First-principles data

CH3C(O)CHC(O)CO/Cu(111) adsorption system | rev-vdW-DF2 | adsorbate net charge from Bader charge analysis: -0.82 e | adsorption-induced work function shift Δφ for a surface area of 0.9 nm² per adsorbate: -0.27 eV | highest harmonic wavenumber of the adsorbate: 3057 cm-1
Al-W compound Al5W (P6_322) | r²SCAN (remark: not checked against measurements) | ρ₀λ product along a (constant mean free path approximation): 22.9 ×10⁻¹⁶ Ω m² | ρλ along the c axis at constant λ: 29.1 ×10⁻¹⁶ Ω m² | product of bulk resistivity and electron mean free path, averaged over current directions, with constant mean free path: 24.6 ×10⁻¹⁶ Ω m²
Co (P6_3/mmc), Ag substituting for Co at the basal ⟨a⟩ edge dislocation, dislocation with 1/3⟨11-20⟩ Burgers vector on the (0001) slip plane, line parallel to ⟨1-100⟩, supercell length 8.7 Å per defect along the line | r2SCAN on RPBE geometries (remark: this method missed its lab check in other metals; this method wrongly puts fcc cobalt below hcp) | defect–dislocation interaction energy, with attraction counted as positive: 0.35 eV
Ti2CN (I4_1/amd), diffusion of interstitial Ru, chemically ordered alloy | r²SCAN | Bader charge of Ru in the lowest-energy configuration: 0.10 e | m_Ru, lowest-energy state: 0.0 μB | relaxation volume in the lowest-energy state: 24.2 Å3 | closest Ru-C contact in the lowest-energy structure: 1.92 Å | closest Ru-N contact in the lowest-energy structure: 1.92 Å | closest Ru-Ti contact in the lowest-energy structure: 2.03 Å